Simulation summary

formula  symmetry  functional  result
VFe3Ir12  P4/mmm  r2SCAN meta-GGA  absolute value of the spin moment μS at the Fe site (SOC included) 3.24 μB
MnPd2Sn4  R-3m  r2SCAN meta-GGA  absolute value of the spin moment μS at the Mn site (SOC included) 3.96 μB